Simulation summary

Crystal & Symmetry & Theory & Remark & Energy of mixing from Ir2PdGa3 and Ir2PdIn3 in the P4/mmm structure [meV/atom] \\
\hline
GaIn$_2$PdIr$_2$ & I4mm & SCAN & doubtful: it includes the strain energy of another functional's geometry & 32.78 \\